First-principles data

Calculations on Hf substituting for Ti (14-fold site) in TiW [I4/mmm] (1 in 16) with PET-MAD-S 1.6 (machine-learned potential) yield a substitution energy E_sub of 0.3 eV.
With r2SCAN+D3(BJ)-ATM, we obtain for Ta_Cu in ilmenite-type CuVO3 [R-3] (1 in 8) (remark: doubtful: it includes the strain energy of another functional's geometry) a substitution energy E_sub of -4.6 eV.